DFT results

SevenNet-l3i5 (machine-learned potential) gives the wurtzite cadmium selenide(11-20) surface (slab thickness = 8.6 Å) an E_surf of 0.2 J/m².
revTPSS predicts that the (010) surface of Al3As2Sb in Imm2 (6.2 Å film) (remark: doubtful: it includes the strain energy of another functional's geometry) has an E_surf of 0.8 J/m².
PET-OMat-S (machine-learned potential) gives the zirconium disilicide(110) surface in No. 63 (slab thickness = 10.7 Å) an E_surf of 1.7 J/m².
RPBE gives the AlIn2As2Sb(100) surface in No. 44 (slab thickness = 4.4 Å) (remark: doubtful: it includes the strain energy of another functional's geometry) an E_surf of 0.3 J/m².
PBEsol gives the InAl5P3As3(010) surface in No. 8 (slab thickness = 17.9 Å) an E_surf of 0.8 J/m².
SevenNet-l3i5 (machine-learned potential) gives the (001) surface of MgO in Pm-3n (3.8 Å film) an E_surf of 2.3 J/m². In the lab, MgO (Fm-3m) shows a surface energy of 1.15 J/m² ((001) face, extrapolated to 0 K).
PBE predicts that the potassium hexafluorotitanate(10-10) surface in No. 164 (slab thickness = 20.2 Å) has an E_surf of 0.2 J/m².
RPBE gives the Mn2Sc Laves phase(10-10) surface (slab thickness = 4.2 Å) (remark: doubtful: it includes the strain energy of another functional's geometry) an E_surf of 2.1 J/m².
CHGNet 0.3.0 (machine-learned potential) gives the aluminum arsenide(110) surface (slab thickness = 10.0 Å) an E_surf of 0.4 J/m².
r2SCAN predicts that the (010) surface of Ti2CSi in Pmc21 (9.4 Å film) has an E_surf of 2.3 J/m².
WC predicts that the thallium arsenic selenide(11-20) surface in No. 160 (slab thickness = 4.9 Å) (remark: doubtful: it includes the strain energy of another functional's geometry) has an E_surf of 0.3 J/m².
LDA gives the hcp cadmium(0001) surface (slab thickness = 13.2 Å) an E_surf of 0.6 J/m². As measured, Cd (phase not stated) has a mean surface energy of 0.675 J/m² (563 to 573 K).
LDA gives a (100) slab of sodium bismuth oxide Na3BiO4 in No. 121 (slab thickness = 13.1 Å) (remark: doubtful: it includes the strain energy of another functional's geometry) an E_surf of 0.9 J/m².
vdW-DF-C09 predicts that the MnP-type tungsten phosphide(100) surface (slab thickness = 11.4 Å) (remark: doubtful: it includes the strain energy of another functional's geometry) has an E_surf of 2.8 J/m².
MACE-MPA-0 (machine-learned potential) gives a (0001) slab of magnesium nickel sulfide MgNi4S6 in No. 148 (slab thickness = 10.7 Å) an E_surf of 0.9 J/m².
PBE predicts that the (110) surface of HfSiO4 in I41/amd (7.0 Å film) has an E_surf of 1.2 J/m².